First-principles data

Within HSE06 on r²SCAN geometries, a Ga atom (bonded to 5 O; to 4 O without the defect; 2.77 Å from the defect) at an O vacancy holding two H (charge +2; as one H on metal and a hydroxyl; the missing O was bonded to 1 In and 2 Ga; nearest metals Ga at 1.9 Å, In at 1.9 Å, Ga at 3.1 Å, Ga at 3.2 Å and Ga at 3.6 Å) in amorphous In-Ga-Zn oxide (In:Ga:Zn = 2:3:1) (remark: such values missed their lab check; a learned potential made the glass; includes a lasting rearrangement of the glass) is found to have a ⁷¹Ga quadrupolar coupling constant C_Q of -8.7 MHz.
Within harmonic transition-state theory on r²SCAN+rVV10//rev-vdW-DF2, the surface reaction AlH(CH3)2Cl* + NiCl* ⟶ AlH(CH3)Cl* + Ni(CH3)Cl* on the Al-terminated NiAl(100) slab (remark: the same calculation in rev-vdW-DF2 missed its lab check on barriers; a bond is so stretched that an adsorbate may be little more than its pieces) is found to have a common logarithm of the rate constant of the forward reaction in s⁻¹ per site, at 200 °C and unit coverages of 7.8, a common logarithm of the rate constant of the forward reaction in s⁻¹ per site, at 300 °C and unit coverages of 8.7 and a common logarithm of the rate constant of the forward reaction in s⁻¹ per site, at 400 °C and unit coverages of 9.3.